Computed values

compound; symmetry; case; method; remark; result
PtSi4P4; P1; Ge substituting for Si (site 4 of 4), 1 in 16; DFT-r2SCAN; -; substitution energy 0.39 eV
Au6AgIn2; P42/mnm; (100) surface, 13.3 Å film; vdW-DF-cx; -; work function 4.40 eV
Ni2B; Fm-3m; neutral Ni on the B site, in the boron-rich limit, using a cell of 24 atoms; DFT-r2SCAN; -; formation energy 3.69 eV
KCd2F5; Immm; (100) surface, 8.7 Å film; r2SCAN+D3(BJ)-ATM; -; ionization energy 7.16 eV
(10-10)-oriented CsK2At3 surface; P-3m1; 9.0 Å thick; DFT-PBEsol; -; surface energy 0.23 J/m2
Li3VOF5; P1; neutral F vacancy (site 3 of 5), 30-atom cell; DFT-HSE06; -; "computed gap between filled and empty levels 0.196 eV; net spin moment of the cell 4 μB; largest spin moment on one atom 1.822 μB"
YRh2Zn2; P4/mbm; -; HISS; -; computed band gap 0.00 eV
(110)-oriented Ba3Ag4Sn2 surface; C2/m; 8.9 Å thick; DFT-HSE06; -; density of states within about 0.2 eV of the Fermi level 0.594 states/eV per atom
YSeF; P4/nmm; (100) surface, 11.5 Å film; r2SCAN+D3(BJ)-ATM; -; surface energy 0.99 J/m2
PtPd3Te5Se3; P1; -; OFR2; -; density of states within about 0.4 eV of the Fermi level 0.439 states/eV per atom
cubic KCuF3; -; Cu-site Fe, 1 out of 7; DFT-HSE06; doubtful: the cells may differ in a second way, such as a distortion that only some of them made, so their differences needn't come from the stated change; substitution energy -10.50 eV
Ag2CuAl2; R3m; neutral Ag vacancy defect (next to 9 Ag and 3 Cu), calculated in a cell of 35 atoms; HLE17; -; density of states within about 0.4 eV of the Fermi level 0.310 states/eV per atom
CaHfIr; P4/nmm; Hf-site Ti, 1 out of 8; r2SCAN-L; doubtful: it includes the strain energy of another functional's geometry; substitution energy 0.22 eV
Sn5Ge2Si5; P3m1; Si-site P (site 5 of 5), 1 out of 15; DFT-r2SCAN; -; "lattice constant a 4.207 Å; lattice constant c 20.70 Å; mean distance from the doped site to its 4 nearest neighbours 2.557 Å; change in volume per atom 0.031 %"
Sc7Ge2Te2; Imm2; (010) surface, 6.9 Å film; DFT-r2SCAN; -; work function 3.94 eV
CeAgGe; -; (11-20)-oriented slab, thickness ≈ 9 Å, Gd substituted for the outermost Ce; DFT-PBEsol; -; "mean distance to the nearest neighbour 2.718 Å; height between the outermost atoms 6.946 Å; distance from a replaced site to the nearest atom of the rest of the film 2.961 Å"
AuGa; Pnma; Zn substituting for Ga, 1 in 16; DFT-r2SCAN; -; "lattice constant a 6.143 Å; lattice constant b 3.590 Å; lattice constant c 6.397 Å; mean distance from the doped site to its 8 nearest neighbours 2.734 Å; change in volume per atom -0.609 %"
La10Sn4O3; I4/mmm; neutral native La interstitial, 34-atom cell, chemical potentials of the pure elements; TM; doubtful: it includes the strain energy of another functional's geometry; formation energy 0.17 eV
SrYGa4; I-4m2; (100) surface, 8.4 Å film; r2SCAN+SOC; -; density of states within about 0.2 eV of the Fermi level 0.507 states/eV per atom
Co4Pd2Ni; R3m; (11-20) surface, 3.9 Å film; MACE-MPA-0 (machine-learned potential); -; surface energy 1.99 J/m2
Zr2Pt3PdSi4; P-4m2; neutral native Zr interstitial, 40-atom cell, chemical potentials of the pure elements; r2SCAN+rVV10; -; formation energy 4.34 eV
Pd8AgZn2; C2/m; -; DFT-r2SCAN; -; "lattice constant a 13.78 Å; lattice constant b 3.961 Å; lattice constant c 6.299 Å; density 11.11 g/cm³; mean distance to the nearest neighbour 2.640 Å; β of the conventional cell 108.5 °"
(0001)-oriented MgMn2F6 surface; R-3; 20.3 Å thick; r2SCAN+rVV10; doubtful: the cell's symmetry or starting geometry may have kept it from a lower structure; surface energy 0.45 J/m2
CoAuSn4; P4/mmm; -; DFT-r2SCAN; -; volume 22.1 Å³/atom